formula, symmetry, method, result
KInSiSe2S, C2/m, r²SCAN+rVV10, electron mass (along b) 0.75 m_e; electron mass (at 11° from a) 0.91 m_e; electron mass (at 11° from the normal to the ab plane) 2.4 m_e
NbNa₇P₄, #31, r²SCAN, electron mass (along c) 1.0 m_e; electron mass (along b) 1.6 m_e; electron mass (along a) 1.6 m_e
Mo₂WSe₆, #187, r²SCAN+rVV10, electron mass (in the ab plane) 0.66 m_e; electron mass (along c) 0.65 m_e
PbAgF₆, #2, r²SCAN, electron mass (at 17° from [01−1]) 15 m_e; electron mass (at 20° from [011]) 27 m_e
Sc₂O₂S, #164, r²SCAN, electron mass (in the ab plane) 0.72 m_e; electron mass (along c) 1.2 m_e
IrMgNaO₄, #74, r²SCAN, electron mass (along b) 4.6 m_e; electron mass (along a) 21 m_e
PdAs₂F₈, #12, r²SCAN+rVV10, electron mass (along b) 0.82 m_e; electron mass (along a) 1.9 m_e
Fe₂RbCsSe₄, #5, r²SCAN+rVV10, electron mass (at 2° from c) 2.1 m_e; electron mass (at 2° from the normal to the bc plane) 9.6 m_e; electron mass (along b) 15 m_e
NaTeF5, Pnma, r²SCAN, electron mass (along b) 0.91 m_e; electron mass (along c) 1.2 m_e; electron mass (along a) 1.3 m_e
KPb2CuF8, P-1, r²SCAN, electron mass (at 4° from b) 2.5 m_e; electron mass (at 4° from the normal to the ab plane) 16 m_e
C₁₇H₁₂F₁₂N₁₂, #82, r²SCAN+rVV10, electron mass (along c) 24 m_e
AgMo₃O₁₆P₃, #2, r²SCAN+U, electron mass (at 5° from a) 2.9 m_e; electron mass (at 9° from the normal to the ac plane) 18 m_e
Ca₂LiNaCl₆, #146, r²SCAN+rVV10, electron mass (in the ab plane) 0.47 m_e; electron mass (along c) 0.55 m_e
PbAl4O7, Pmn21, r²SCAN, electron mass (along c) 0.63 m_e; electron mass (along a) 0.67 m_e; electron mass (along b) 0.69 m_e
AlKB₁₄, #74, r²SCAN, electron mass (along c) 0.42 m_e; electron mass (along b) 0.48 m_e; electron mass (along a) 0.73 m_e
Tl₂SrSe₂O₈, #166, r²SCAN, electron mass (in the ab plane) 1.1 m_e; electron mass (along c) 0.38 m_e